hybrid DFT (HSE06) run on Sr2P (space group R-3m, rhombohedral), (11-20) face, film 11.1 angstroms in thickness (remark: doubtful: it includes the strain energy of another functional's geometry) finished: surface energy per unit area = 0.58 J/m²
EAM (force field) run on Ru (space group R-3m, rhombohedral), (0001) face, film 17.1 angstroms in thickness finished: surface energy per unit area = 2.90 J/m²